DFT results

(10-10)-oriented Ti₆BP₂ surface (space group P-62m, No. 189), film thickness 11.3 Å by BLYP (remark: doubtful: it includes the strain energy of another functional's geometry) => surface formation energy 1.84 J m⁻²
MgY₂In₉ (space group P4/mmm, No. 123), neutral antisite Y on the In sublattice (YIn) (site 1 of 4), cell size N_atoms = 24 by HSE12s => density of states within about 0.4 eV of the Fermi energy 0.431 states/eV per atom